DFT results

| Compound | Symmetry | Case | Functional | Remark | Result |
|---|---|---|---|---|---|
| a shorted capacitor of tetragonal (P4mm) KNbO3 (001) between Au(001) electrodes | - | 16 cation planes thick, ending in NbO2 below and KO above, fcc Au strained to fit the film, abrupt single-domain model, polarized toward the top interface | TASK on r2SCAN+rVV10 geometries | not checked against measurements; sensitive to the k-mesh; a band edge is near the Fermi level in r2SCAN+rVV10, so carriers may spill into the film | out-of-plane electric field in the film (negative when opposite to the polarization) 4.3 MV/cm |
| reaction Hf(NH2)CpCl* → Hf(NH2)Cl* + (Cp)* on Hf/N-terminated HfN(100) | - | - | r2SCAN+rVV10//rev-vdW-DF2 | this method puts whole depositions too far uphill | reaction energy for separately adsorbed reactants and products 0.34 eV |
| α-Al2O3 | R-3c | C on Al's site next to a vacancy of O, net spin 0 μB at charge +3 and 1 μB at charge +2, in a metastable form at charge +3 | HISS | one charge is never the lowest (negative U); such barriers missed their lab check, and real ones can be far lower | ΔE_b for e⁻ capture (Marcus), initial charge state +3 0.90 eV; classical hole trapping barrier from configuration-coordinate potential energy curves, defect charge +2 before capture 0.25 eV; Marcus-theory energy barrier to hole capture, initial charge +2 0.19 eV |
| amorphous Ta2O5 with 4.7 OH per nm² | - | N atom (bonded to 2 C, and to Ta of the surface) of intact adsorbed pyridine, coverage 0.79 per nm² | PBEsol ΔSCF on r2SCAN+rVV10 geometries | not checked against measurements; one small patch, and a learned potential made the glass; the surface is metastable, as it has a lower form | nitrogen 1s core-level binding energy shift relative to N with 2 C neighbours in gaseous pyridine -0.24 eV |
| O vacancy near the interface of nitrided SiO2 on Si0.75Ge0.25(110) strained to Si | - | site in the amorphous SiO2 film, 3.4 Å off interface 1, CN = 2 (Si) | TASK | one site in one model; shallow levels aren't counted | equilibrium defect charge state across the full band gap of Si0.75Ge0.25 0.00 e |
| amorphous indium gallium zinc oxide with an atomic ratio of In:Ga:Zn = 3:2:1 | - | O atom (neighbours Ga at 1.84 Å (which has 4 O), In at 2.12 Å (5 O), In at 2.21 Å (6 O); 2.47 Å from the defect) at an O vacancy (charge 0; the missing O was bonded to 2 In and 2 Ga; nearest metals Ga at 1.7 Å, Ga at 1.8 Å, In at 2.0 Å, In at 2.4 Å and In at 3.5 Å), broadened by 1 eV, energy scale aligned to the experimental peak of ZnO | LAK with a full core hole on r2SCAN geometries | such values missed their lab check; a learned potential made the glass; includes a lasting rearrangement of the glass | O K-edge absorption onset at a cross section of 0.25 Mb 531.69 eV; centre of gravity of the oxygen K-edge X-ray absorption spectrum over 528–548 eV 538.29 eV; energy position of peak 1 of 2 in the O K-edge X-ray absorption near-edge structure 534.1 eV; hν at the 2nd of 2 O K-edge absorption maxima 537.9 eV |
| O vacancy plus H close to the interface between Al2O3 and the (0001) face of GaN | - | 1.1 Å into amorphous Al2O3 from interface 2 (N face, (000-1), of GaN) | HSE06 | one site in one model; one charge is only metastable; the passivant doesn't stay bonded at the defect; the defect moves or rebonds away from this site; includes a wider rearrangement of the stack; its depth differs with its charge; this method missed its lab check | (+3/+2) charge transition level above the VBM of GaN 3.67 eV |
| Sn on Ti's site in amorphous TiB2 | - | mean over sites | r2SCAN | not checked against measurements; a learned potential made the glass; other atoms move most in some hops; some hops end in hardly any well; sites were chosen for an easy hop of the host's atom | E_m (hop into adjacent Ti vacancy) 1.02 eV |
| clean RuAl(110) surface | - | ordered monolayer of the sulfonic acid C18H38O3S (R-SO3H → RSO3* + ½ H2, R = octadecyl), molecules packed at 3.99 per nm², 1 to a cell | rev-vdW-DF2 | r2SCAN+rVV10's magnetism here may be an artefact | tail gauche bond count 0 per cell; mean molecule–substrate bond count 2 per molecule; average O–Ru bond length (molecule–surface) 2.13 Å |
| H/Ge(100)-(2×1) with H-Ge-Ge-H dimers | - | etch step (*Ge)2(*GeH)Ge• + CH2F2(g) → (*Ge)2(*GeH)GeF + CH2F(g) (the dangling bond taking F from CH2F2), A_cell = 1.28 nm² | HSE06-D3(BJ)//r2SCAN+rVV10 | not checked against measurements | ΔE_ads prior to reaction (< 0 when bound) -0.20 eV; ΔE_rxn with reactants and products at infinite separation 0.44 eV; energy of reaction from infinitely separated reactants to surface-bound products prior to desorption 0.23 eV; E_des of the gaseous product 0.22 eV |
| antiparallel bilayer CdBr2 with AbC AcB stacking | - | site letters run upward through the stack, cations lowercase and anions uppercase | rev-vdW-DF2 | not checked against measurements | VBM relative to the vacuum level above -7.314 eV; conduction band minimum relative to the top vacuum level -4.406 eV |
| α-cristobalite SiO2(101) with 4.9 single silanols per nm² | - | reaction O-Ge(OMe)3* + H2O → O-Ge(OH)(OMe)2* + MeOH (co-reactant's ligand exchange; following O-H* + Ge(OMe)4 → O-Ge(OMe)3* + MeOH; the grafted Ge is bonded to one O of the surface), 1.63 nm² cell | transition-state theory on rev-vdW-DF2//r2SCAN+rVV10 | r2SCAN+rVV10 missed its lab check on barriers; a higher saddle may lie on the way; the products lie above the transition state | log10 of the barrier-crossing rate in s⁻¹ per vacant site from the gas phase at 100 °C and 1 Torr 0.0; log10 of the barrier-crossing rate in s⁻¹ per vacant site from the gas phase at 200 °C and 1 Torr 0.4; log10 of the barrier-crossing rate in s⁻¹ per vacant site from the gas phase at 300 °C and 1 Torr 0.7; log10 of the barrier-crossing rate in s⁻¹ per vacant site from the gas phase at 400 °C and 1 Torr 1.0; log10 of the rate constant (s⁻¹) for reaction from the adsorbed state at 100 °C 2.3; log10 of the rate constant (s⁻¹) for reaction from the adsorbed state at 200 °C 4.5 |